DFT results

compound & theory & remark & result \\
\hline
cubic V$_3$Sb(100) on bcc W(100) & r2SCAN+rVV10 & - & work of separation 5.49 J/m²; shortest distance across 2.59 Å; contact potential -0.796 eV \\
hexagonal Nb$_3$S$_4$(11$\bar{2}$0) on fcc Cu(111) & r2SCAN+rVV10 & - & work of separation 1.30 J/m²; shortest distance across 2.16 Å; contact potential -0.147 eV \\
orthorhombic Pd$_3$S(001) on orthorhombic Ti$_9$Se$_2$(010) & r2SCAN+rVV10 & - & work of separation 2.80 J/m²; shortest distance across 2.41 Å; contact potential 0.587 eV \\
CuPd(110) on Al2O3(100) (β-gallia structure) & r2SCAN+rVV10 with HSE06 band edges & - & electron barrier 2.98 eV \\
hexagonal WN(0001) on monoclinic TiS$_3$(001) & r2SCAN+rVV10 & - & shortest distance across 2.30 Å; interface dipole 0.470 eV \\
fcc Rh(110) on perovskite GdGaO$_3$(100) & r2SCAN+rVV10 & - & shortest distance across 1.98 Å; interface dipole -0.0640 eV \\
film of cubic FeCo(110) on rhombohedral BaTiO$_3$(11$\bar{2}$0) & r2SCAN+rVV10 with HSE06 band edges & this method failed a lab check: a barrier's change between two metals on one substrate & electron barrier 0.243 eV; hole barrier 3.42 eV \\
Pnma ScAlO3(001) on Ia-3 Y2O3(110) & r2SCAN+rVV10 & - & work of separation 1.89 J/m²; shortest distance across 2.02 Å; interface dipole 1.68 eV \\